r2SCAN+rVV10 run on orthorhombic In (indium metal) (Cmcm, No. 63) finished: total magnetic moment per atom = 0.0 Bohr magnetons per atom
r2SCAN run on monoclinic Ti7CuAl4 (Pm, No. 6) finished: total magnetic moment per atom = 0.2 Bohr magnetons per atom
r2SCAN+rVV10 run on monoclinic KPb5LuO12 (C2/m, No. 12) finished: total magnetic moment per atom = 0.0 Bohr magnetons per atom
r2SCAN run on monoclinic RbCa2Mo2ReO12 (P2/c, No. 13) finished: total magnetic moment per atom = 0.0 Bohr magnetons per atom
r2SCAN+U run on Fe6Sb6O17 (P-4) finished: total magnetic moment per atom = 0.0 Bohr magnetons per atom
r2SCAN run on tetragonal CaNi10Zn19 (P4/m, No. 83) finished: total magnetic moment per atom = 0.0 Bohr magnetons per atom
r2SCAN run on BaMgSiO4 (P63) finished: total magnetic moment per atom = 0.0 Bohr magnetons per atom
r2SCAN run on SrWO4 (P21/c) finished: total magnetic moment per atom = 0.0 Bohr magnetons per atom